wurtzite BeO (space group P63mc), interstitial Cu by r2SCAN (remark: may be far off, from a poor partition) => Q<sub>Bader</sub>(Cu), q = +3 1.35 e, Q<sub>Bader</sub>(Cu), q = +2 1.10 e, Q<sub>Bader</sub>(Cu), q = +1 0.56 e, Q<sub>Bader</sub>(Cu), q = -1 0.07 e
CuO (111) surface, no adsorbates, top Cu atom (originally bonded to 3 O) carrying 1 hfac (the surface has 1 H on its O atoms), surface area of 1.39 nm² per cell by r2SCAN+rVV10 (remark: r2SCAN+rVV10 distorts this crystal's cell) => Bader charge q of the copper atom 1.14 e, total Bader charge of the ligands -0.79 e, displacement of the Cu atom away from the surface 0.12 Å, shortest Cu–surface bond length 1.91 Å, number of bonds still linking the Cu atom to the surface 3